Simulation summary

crystal, space group, theory, result
Ir3BaSi7, "R-3c, no. 167", r²SCAN, formation energy -0.49 eV/atom
ZnPdHfMg, "F-43m, no. 216", r²SCAN, states at the Fermi level per eV per atom of its element (Hf 5d) 1.22; states at the Fermi level per eV per atom of its element (Pd 4d) 0.20; states at the Fermi level per eV per atom of its element (Zn 3d) 0.019
Y3Sb2As, "P-3m1, no. 164", r2SCAN+rVV10, shear modulus 45.3 GPa; Young's modulus 112 GPa; Poisson ratio 0.24; density 5.84 g/cm³; hydrostatic bulk modulus 71.0 GPa; universal anisotropy index 0.91
Co3FeYB, "P6/mmm, no. 191", r²SCAN, formation energy -0.25 eV/atom
Sn4AgIr3Ba2, "P-4m2, no. 115", r²SCAN, reflectance (450 nm) 43 %; reflectance (550 nm) 52 %; reflectance (633 nm) 56 %; reflectance (650 nm) 56 %
AlRuNiZr, "F-43m, no. 216", r²SCAN, unscreened plasma energy of free electrons 4.00 eV; lowest plasmon 15.76 eV; sunlight absorbed by an opaque piece 49 %; daylight through a 10 nm film 28 %; mean interband ε2 from 800 to 2500 nm 27
Pd6NiCo2, "C2/m, no. 12", r²SCAN, nearest neighbours (Ni–Pd) 2.57 Å; nearest neighbours (Co–Pd) 2.59 Å
TaZrSr2O6, "C2/m, no. 12", r²SCAN, volume 13.5 Å³/atom
Zn2PtMn, "I4/mmm, no. 139", r²SCAN, quadrupole coupling size (Zn) 9.17 MHz; highest NQR line (Zn) 2.73 MHz
Ga2EuSb2O7, "R32, no. 155", r²SCAN, field gradient Vzz (Eu) -8.69 ×10²¹ V/m²; field gradient's asymmetry (Eu) 0.00; quadrupole coupling size (Eu) 190 MHz; highest NQR line (Eu) 56.9 MHz; field gradient Vzz (Ga) -0.65 ×10²¹ V/m²; field gradient's asymmetry (Ga) 0.00
MnLa2LiSe5, "Cmc21, no. 36", r²SCAN, mean Bader charge (Li) 0.89 e; mean Bader charge (La) 1.86 e; mean Bader charge (Mn) 1.11 e; mean Bader charge (Se) -1.14 e
Pb2BiAlS5, Cmc21, r²SCAN, formation energy -0.77 eV/atom